DFT results

Within HSE06, orthorhombic Li2MgI4 [Cmmm, #65] is found to have a density of 4.202 g/cm³, a mean distance to the nearest neighbour of 2.942 Å, a lattice constant a of 8.550 Å, a lattice constant b of 12.01 Å, a lattice constant c of 4.202 Å and a mean distance from the I site to its first shell of neighbours of 2.974 Å.
Within r2SCAN, Sn5C4O [Immm] is found to have a density of 7.877 g/cm³, a mean distance to the nearest neighbour of 2.340 Å, a lattice constant a of 3.423 Å, a lattice constant b of 4.710 Å, a lattice constant c of 17.20 Å and a mean distance from the Sn site to its 6 nearest neighbours of 2.405 Å.
Ta9Ir [C2/m] was studied in PBEsol, where its density equals 17.60 g/cm³, its mean distance to the nearest neighbour equals 2.792 Å, its lattice constant a equals 13.75 Å, its lattice constant b equals 4.616 Å, its lattice constant c equals 5.625 Å and its β of the conventional cell equals 105.9 °.
Within r2SCAN, orthorhombic FeCo2Ni2Pt [Amm2, #38] (Amm2-ordered, unlike-pair fraction 50%) is found to have a density of 11.40 g/cm³, a mean distance to the nearest neighbour of 2.492 Å, a lattice constant a of 7.230 Å, a lattice constant b of 3.624 Å and a lattice constant c of 10.81 Å.
Within r2SCAN, trigonal Ga3AlN2As2 [P3m1, #156] is found to have a density of 5.258 g/cm³, a mean distance to the nearest neighbour of 2.111 Å, a lattice constant a of 3.579 Å and a lattice constant c of 11.79 Å.
Within PBEsol, EuMg5 [C2/m] is found to have a density of 3.022 g/cm³, a mean distance to the nearest neighbour of 3.095 Å, a lattice constant a of 12.35 Å, a lattice constant b of 3.395 Å, a lattice constant c of 7.562 Å and a β of the conventional cell of 108.5 °. In experiments on EuMg5 (P63/mmc), the density is 2.7 g/cm³ (X-ray density, X-ray diffraction).
Within r2SCAN, orthorhombic TaCu2 [Immm, #71] is found to have a density of 12.40 g/cm³, a mean distance to the nearest neighbour of 2.595 Å, a lattice constant a of 2.660 Å, a lattice constant b of 3.946 Å, a lattice constant c of 7.858 Å and a mean distance from the Cu site to its 12 nearest neighbours of 2.689 Å.
Within r2SCAN, orthorhombic Mn3STe2 [Imm2, #44] (remark: not the ground state) is found to have a density of 4.357 g/cm³, a mean distance to the nearest neighbour of 2.553 Å, a lattice constant a of 4.331 Å, a lattice constant b of 13.05 Å, a lattice constant c of 6.098 Å and a mean distance from the Mn site to its 4 nearest neighbours of 2.660 Å.
Within r2SCAN, tetragonal SrAuCuGe2 [I-4m2, #119] is found to have a density of 8.210 g/cm³, a mean distance to the nearest neighbour of 2.710 Å, a lattice constant a of 4.375 Å, a lattice constant c of 10.43 Å and a mean distance from the Au site to its 4 nearest neighbours of 2.564 Å.
rhombohedral PbZrPI [R3m, #160] was studied in r2SCAN, where its density equals 6.346 g/cm³, its mean distance to the nearest neighbour equals 2.804 Å, its lattice constant a equals 4.135 Å, its lattice constant c equals 24.19 Å and its mean distance from the Pb site to its 3 nearest neighbours equals 2.921 Å.
hexagonal VRh7 [P-6m2, #187] was studied in r2SCAN, where its density equals 11.78 g/cm³, its mean distance to the nearest neighbour equals 2.653 Å, its lattice constant a equals 5.403 Å, its lattice constant c equals 4.300 Å and its mean distance from the Rh site to its 12 nearest neighbours equals 2.679 Å.
Within r2SCAN, tetragonal MnCoP2 [P4/mmm, #123] (pressurized to 6 GPa) is found to have a density of 7.075 g/cm³, a mean distance to the nearest neighbour of 2.378 Å and a mean distance from the P site to its 2 nearest neighbours of 2.378 Å.